Simulation summary

We ran vdW-DF-cx on the (11-20) surface of AgCuAl2O4 (P-6m2) (4.4 Å film) and found that its valence band maximum below the vacuum level is 4.78 eV. When a (11-20)-oriented SnAgAu2 surface (P-6m2) (4.2 Å thick) is calculated with LDA, the average nearest-neighbor distance ⟨dNN⟩ is 2.670 Å, the geometric slab thickness excluding atomic radii is 2.280 Å and the min. internuclear distance is 2.650 Å. We ran PBEsol on a (100)-oriented FeCo surface (Cmmm) (8.3 Å thick) and found that its spin polarization near EF is -70.31 % and its maximum site-projected spin moment is 2.861 μB. When a sheet of Si3GeC2O4 (C2) (2 layers) is calculated with LDA, the calculated minimum vertical band gap is 1.551 eV. When β-sodium disulfide is calculated with PBEsol, the calculated minimum vertical band gap is 1.125 eV. We ran vdW-DF-C09 on a neutral Al antisite on the Ta site (site 1 of 3) in Al2Ta3TiC2 (P3m1) (calculated in a cell of 32 atoms) and found that its average DOS within approximately ±0.4 eV of the Fermi level is 0.333 states/eV per atom. We ran optB88-vdW on a substitutional Bi impurity at the Se site (next to 3 Nb) in NbWS2Se2 (P3m1) (25% Bi substitution) and found that its average DOS within approximately ±0.4 eV of the Fermi level is 0.317 states/eV per atom. We ran PBE+D3(BJ) on a sheet of Sn3MgO4 (Pmm2) (layer number N = 1) and found that its energy of cleavage is 0.44 J m⁻². When Bi substituting for Nb in a sheet of NbSSe (8.33% Bi) is calculated with PBEsol, the average DOS within approximately ±0.4 eV of the Fermi level is 0.552 states/eV per atom. When the (110) surface of InN (F-43m) (10.6 Å film) is calculated with PBEsol, the γ_surf is 1.47 J m⁻². When a (100)-oriented Li2NaRbO2 surface (Pmn2_1) (3.4 Å thick) is calculated with PBEsol, the valence band maximum below the vacuum level is 2.89 eV. We ran PBEsol on SnCu3 (P6_3/mmc) and found that its average DOS within approximately ±0.4 eV of the Fermi level is 0.269 states/eV per atom.